Compound  Space group  Case  Functional  Remark  Electron affinity [eV]
Sr₄AgF₁₀(01-18) surface  R-3m  top layer F, then F and Sr, from the bulk band edges  r2SCAN  -  5.84
CuTiF6  P-1  (010) surface, ending in F over 2 F, from the bulk band edges  HSE06  -  5.56
dysprosium oxysulfate(20-1) surface  C2/c  top layer 2 O, then O, from the bulk band edges  r2SCAN  4f levels left out  1.07
ZnFeAlO₄(110) surface  Imma  top layer half a layer of Zn, then FeAlO₄, from the bulk band edges  r2SCAN+U  -  3.76
clinopyroxene zinc metasilicate(110) surface  C2/c  top layer O, then Zn, from the bulk band edges  HSE06  -  3.69
C10H8N6Se2Zn  Cmce  (130) surface, ending in H over HSe, C2H (out of C4H2N), N, C, C2HN (out of C4H2N), H, N, Zn, N and HSe, from the bulk band edges  r2SCAN+rVV10  -  3.91
MgNb₂S₄(130) surface  Pnnm  top layer S, then S and 2 Nb, from the bulk band edges  HSE06  -  3.91
ordered In₀.₅Ga₀.₅As(101) surface  I-42d  top layer half a layer of As, then In, from the bulk band edges  r2SCAN+rVV10  -  4.32
CaAlSiH(10-10) surface  P3m1  top layer Ca, then Si, from the bulk band edges  HSE06  -  1.81
Y₂CuO₄(111) surface  Cmce  top layer half a layer of O, then 2 Y, from the bulk band edges  r2SCAN  -  4.14
Sc₂CrF₈(111) surface  C2/m  top layer F, then F and F, from the bulk band edges  r2SCAN+U  -  3.18
Ba₄Ti₃O₁₀(120) surface  Fmm2  top layer half a layer of O, then BaO, Ti, half a layer of O, BaO, 2 O, Ti, half a layer of O and BaO, from the bulk band edges  r2SCAN  -  2.52
ordered Ge₀.₅Si₀.₅O₂(01-12) surface  P3₁21  top layer O, then O, from the bulk band edges  r2SCAN  -  3.20
Cu₂AlBSe₄(101) surface  I-4  top layer Cu, then Se, from the bulk band edges  r2SCAN  -  3.24
Ag2Cr2O7  P-1  (10-1) surface, ending in O over O and CrO, from the bulk band edges  r2SCAN  -  6.00
LaGaTiO5  C2/c  (110) surface, ending in O over LaGaO, from the bulk band edges  r2SCAN  -  3.54
ordered Sc₀.₁₂₅Al₀.₈₇₅N(021) surface  Cm  top layer ScAl₃N₄, then N, from the bulk band edges  r2SCAN  -  0.63
Ba₂Cd(HPO₄)₂(H₂PO₄)₂(011) surface  P2₁/c  top layer H (out of BaHO₂), then BaO₂ (out of BaHO₂) and HO, from the bulk band edges  r2SCAN  -  1.05
RbY₃F₁₀(100) surface  Fm-3m  top layer Y, then half a layer of Rb and 4 F, from the bulk band edges  HSE06  -  -0.34
ternary skutterudite Rh₂Ge₃Se₃(10-11) surface  -  top layer half a layer of Ge₂Se₂, then GeSe₂, Ge, 4 Rh, Ge, GeSe₂, Ge₂Se₂ and GeSe₂, from the bulk band edges  r2SCAN  -  4.30
As5Te7I  Cm  (20-1) surface, ending in Te over Te and As, from the bulk band edges  r2SCAN+rVV10  -  4.33
Cu₂Al₂Se₃S(110) surface  C2  top layer Cu, then Se, from the bulk band edges  r2SCAN  -  3.48
CaMn₂O₄ marokite(010) surface  -  top layer half a layer of O, then O, from the bulk band edges  r2SCAN+U  -  3.78
PtAuF₆(100) surface  P-1  top layer half a layer of AuF₂, then F, from the bulk band edges  HSE06  -  6.90
chromium(III) fluoride(10-14) surface  R-3c  top layer half a layer of CrF, then F, from the bulk band edges  r2SCAN+U  -  6.63
NaYTiO4  Pbcm  (211) surface, ending in O (out of Na2O) over 2 Na (out of Na2O) and 2 O, from the bulk band edges  HSE06  -  2.59
lithium hexatitanate(010) surface  C2/m  top layer Li₂Ti₆O₁₃, then Li₂Ti₆O₁₃, from the bulk band edges  r2SCAN  -  3.82
lead aluminate(100) surface  Ama2  top layer PbO, then AlO, from the bulk band edges  r2SCAN  -  2.12
NiSnTeO6  P-31c  (0001) surface, ending in Sn over 3 O, from the bulk band edges  HSE06  -  4.65
NaGdSe₂(0001) surface  R-3m  top layer half a layer of Na, then Se, from the bulk band edges  r2SCAN+rVV10  -  1.28
alpha-MnMoO4-type chromium vanadate(010) surface  C2/m  top layer 2 O (out of 6 O), then Cr, half a layer of V, 4 O (out of 6 O) and Cr₂V₂O₄, from the bulk band edges  r2SCAN+U  -  4.36
Au₂InAlTe₄(102) surface  I-4  top layer Te, then Au₂InAlTe₃, from the bulk band edges  r2SCAN+rVV10  -  4.77